{"formula": "cubic Ir₇Zn", "sg": "No. 225", "case": "neutral Ir_Zn center, 32-atom cell, Ir-rich", "xc": "PET-OMAD-S (machine-learned potential)", "formation energy E_f [eV]": 0.10}
{"formula": "monoclinic In₂Ga₂PAs₃", "sg": "No. 6", "case": "neutral P_In center (site 2 of 4), 32-atom cell, from the pure elements", "xc": "PET-OMat-S (machine-learned potential)", "formation energy E_f [eV]": 1.80}
{"formula": "Y2PtCu4Ga3", "sg": "P-4m2", "case": "neutral Pt-on-Ga antisite (5-fold site), 30-atom cell, from the pure elements", "xc": "BEEF-vdW", "remark": "doubtful: it includes the strain energy of another functional's geometry", "formation energy E_f [eV]": -0.18}
{"formula": "Hf2TiPd4As4", "sg": "P1", "case": "neutral Pd-on-Hf antisite (15-fold site), 33-atom cell, from the pure elements", "xc": "PET-OMat-S (machine-learned potential)", "formation energy E_f [eV]": 1.78}